Calculated properties

[BEEF-vdW] TiWCu (P4/nmm), (110) in-plane biaxial strain of +3.6%: density of states N(E) averaged over approximately EF ± 0.2 eV = 0.575 states/eV per atom, E_strained − E_unstrained = 33.06 meV per atom, half-trace of the in-plane stress tensor (compression negative) = 9.199 GPa
[MS-PBEl] tetragonal molybdenum digermanide, -2.4% strain applied along the [100] axis: density of states N(E) averaged over approximately EF ± 0.2 eV = 0.213 states/eV per atom, ⟨vF⟩ = 4.078 10⁵ m/s, E_strained − E_unstrained = 7.929 meV per atom, uniaxial stress (+ tensile, − compressive) = -6.836 GPa
[LDA] BaIr2Ni (R3m): density of states N(E) averaged over approximately EF ± 0.2 eV = 1.022 states/eV per atom, ⟨vF⟩ = 1.114 10⁵ m/s
[r²SCAN+SOC] CaScCu2Si2 (P-3m1): density of states N(E) averaged over approximately EF ± 0.2 eV = 0.395 states/eV per atom
[LDA] Ta2GeC (R3m): density of states N(E) averaged over approximately EF ± 0.2 eV = 0.315 states/eV per atom, ⟨vF⟩ = 5.865 10⁵ m/s
[rSCAN] Pt3Pd (Cmmm), on the lattice of Pt3Cu: density of states N(E) averaged over approximately EF ± 0.2 eV = 1.683 states/eV per atom, ⟨vF⟩ = 3.468 10⁵ m/s
[HSE06] Ti4MoAl (P4/mmm), keeping the V4MoAl lattice: density of states N(E) averaged over approximately EF ± 0.2 eV = 0.797 states/eV per atom
[r2SCAN] AuCd (Pnma): density of states N(E) averaged over approximately EF ± 0.2 eV = 0.269 states/eV per atom
[rVV10] Zn2Pt5Cu (I4/mmm), keeping the Mg2Pt5Cu lattice (remark: doubtful): density of states N(E) averaged over approximately EF ± 0.2 eV = 0.672 states/eV per atom
[vdW-DF3-opt2] NiCu2Si (I4/mmm): density of states N(E) averaged over approximately EF ± 0.2 eV = 0.354 states/eV per atom, ⟨vF⟩ = 6.507 10⁵ m/s, VRH shear modulus G = 50.69 GPa, isotropic Young's modulus in the Voigt–Reuss–Hill (VRH) scheme = 139.0 GPa, C11 = 221.5 GPa, C12 = 202.9 GPa
[LDA] A15 Cr3Pt, under 6 GPa pressure: density of states N(E) averaged over approximately EF ± 0.2 eV = 1.387 states/eV per atom
[MGGAC] L12 PtNi3 (Pm-3m), +2% biaxial strain in the (110) plane, other dimensions held: density of states N(E) averaged over approximately EF ± 0.2 eV = 1.170 states/eV per atom, ⟨vF⟩ = 2.824 10⁵ m/s, DOS spin polarization near EF = -73.31 %, largest single-site spin moment (m_max) = 0.917 μB
[LDA+SOC] VTl2F4 (I4/mmm): density of states N(E) averaged over approximately EF ± 0.2 eV = 0.575 states/eV per atom, largest single-site spin moment (m_max) = 2.287 μB, maximum on-site orbital magnetic moment (absolute value) = 0.049 μB
[HSE06] W2CuPt (Pmmm): density of states N(E) averaged over approximately EF ± 0.2 eV = 0.380 states/eV per atom, ⟨vF⟩ = 6.518 10⁵ m/s
[HSE06] TiVCu2Ge4 (P4mm): density of states N(E) averaged over approximately EF ± 0.2 eV = 0.178 states/eV per atom
[r2SCAN] VWRhPd (Pmmm): density of states N(E) averaged over approximately EF ± 0.2 eV = 0.583 states/eV per atom, ⟨vF⟩ = 5.275 10⁵ m/s, VRH shear modulus G = 131.2 GPa, isotropic Young's modulus in the Voigt–Reuss–Hill (VRH) scheme = 338.1 GPa, Poisson's ratio (Voigt–Reuss–Hill average) = 0.289, aggregate compressional wave velocity VP = 5.833 km s⁻¹
[HSE06] W2CoCu (Pmm2): density of states N(E) averaged over approximately EF ± 0.2 eV = 0.519 states/eV per atom, ⟨vF⟩ = 4.900 10⁵ m/s
[HSE06] NbTaCo (Imma), on the lattice of NbTaV: density of states N(E) averaged over approximately EF ± 0.2 eV = 0.486 states/eV per atom, DOS spin polarization near EF = 28.78 %, largest single-site spin moment (m_max) = 1.981 μB
[LDA] Heusler MnCo2Sn: density of states N(E) averaged over approximately EF ± 0.2 eV = 0.344 states/eV per atom, ⟨vF⟩ = 5.025 10⁵ m/s, DOS spin polarization near EF = 67.47 %, largest single-site spin moment (m_max) = 2.993 μB; vs lab value: ordered moment 3.6 μB (L2_1, for Mn)
[OFR2] ordered HfS0.5SeTe0.5 (P3m1): density of states N(E) averaged over approximately EF ± 0.2 eV = 0.198 states/eV per atom
[PBEsol] VAu3Cu2 (P4/mmm), on the lattice of VPd3Cu2: density of states N(E) averaged over approximately EF ± 0.2 eV = 0.596 states/eV per atom, directionally averaged bare plasma frequency = 5.889 eV, unscreened plasma energy in the basal plane = 6.298 eV, intraband plasma frequency ωp (E ∥ c) = 4.972 eV, direction-averaged ρλ = 8.111 10⁻¹⁶ Ω m², ρλ figure of merit for basal-plane transport = 6.973 10⁻¹⁶ Ω m²
[PBEsol] TiCu4Al3 (I4/mmm): density of states N(E) averaged over approximately EF ± 0.2 eV = 0.564 states/eV per atom, VRH shear modulus G = 44.43 GPa, isotropic Young's modulus in the Voigt–Reuss–Hill (VRH) scheme = 120.1 GPa, C11 = 232.0 GPa, C12 = 58.34 GPa, C13 = 125.5 GPa
[PBEsol] Hf3ZrCN3 (Pmmm): density of states N(E) averaged over approximately EF ± 0.2 eV = 0.291 states/eV per atom, VRH shear modulus G = 182.8 GPa, isotropic Young's modulus in the Voigt–Reuss–Hill (VRH) scheme = 449.6 GPa, Poisson's ratio (Voigt–Reuss–Hill average) = 0.230, aggregate compressional wave velocity VP = 6.559 km s⁻¹, transverse sound velocity vt of the polycrystalline aggregate = 3.885 km s⁻¹
[HSE06] CuAgBi (P6_3mc): density of states N(E) averaged over approximately EF ± 0.2 eV = 0.379 states/eV per atom, C11 = 75.50 GPa, C12 = 48.14 GPa, C13 = 54.19 GPa, C33 = 59.17 GPa, C44 = -1.78 GPa
[HSE06] tantalum(II) oxide (TaO) (P4/nmm), +1.2% strain applied along the [001] axis: density of states N(E) averaged over approximately EF ± 0.2 eV = 0.543 states/eV per atom, ⟨vF⟩ = 4.437 10⁵ m/s
[WC] B2 NiAl (Pm-3m): density of states N(E) averaged over approximately EF ± 0.2 eV = 0.414 states/eV per atom, ⟨vF⟩ = 6.996 10⁵ m/s
[vdW-DF] La4RuCu (Cmmm), keeping the La4RuIr lattice: density of states N(E) averaged over approximately EF ± 0.2 eV = 1.316 states/eV per atom
[vdW-DF3-opt2] rock-salt indium(III) arsenide, (001) in-plane biaxial strain of +2%: density of states N(E) averaged over approximately EF ± 0.2 eV = 0.622 states/eV per atom, ⟨vF⟩ = 7.979 10⁵ m/s, E_strained − E_unstrained = 7.946 meV per atom, half-trace of the in-plane stress tensor (compression negative) = 2.687 GPa
[LDA] tantalum monoarsenide (TaAs) (P-62m): density of states N(E) averaged over approximately EF ± 0.2 eV = 0.453 states/eV per atom
[r2SCAN] W3Ag (Pm-3m): density of states N(E) averaged over approximately EF ± 0.2 eV = 0.505 states/eV per atom, ⟨vF⟩ = 6.771 10⁵ m/s, directionally averaged bare plasma frequency = 6.408 eV, direction-averaged ρλ = 8.714 10⁻¹⁶ Ω m²
[LDA] YbRu2P2 (I4/mmm): density of states N(E) averaged over approximately EF ± 0.2 eV = 0.298 states/eV per atom
[TM] γ-MoC (P-6m2), -2% biaxial strain in the (0001) plane: density of states N(E) averaged over approximately EF ± 0.2 eV = 0.205 states/eV per atom, ⟨vF⟩ = 5.538 10⁵ m/s, E_strained − E_unstrained = 21.58 meV per atom, half-trace of the in-plane stress tensor (compression negative) = -17.48 GPa